Simulation summary

| Crystal | Symmetry | Case | Method | Average volume per atom [A^3/atom] |
|---|---|---|---|---|
| LaScMo10 | I4/mmm | - | PET-OMAD-S (machine-learned potential) | 17 |
| orthorhombic HfMoGe | Pnma | under biaxial strain of +1.5% in the (100) plane | HSE06 | 17 |